1. monoclinic MnPd10 (No. 12): PBEsol+SOC density of states N(E) averaged over approximately E_F ± 0.4 eV 1.405 states/eV per atom, max. atomic spin moment m_s 3.787 μ_B, largest absolute orbital contribution to an atom's magnetic moment 0.018 μ_B
2. HfSn3O8 (P2): HSE06@PBE calculated direct gap E_g,dir 4.143 eV
3. tetragonal SrLi2SiTe4 (No. 121): PBEsol cell volume per atom 29 Å3/atom
4. MgY2Zn2Cd2 (P-1): PET-OMat-S (machine-learned potential) cell volume per atom 23 Å3/atom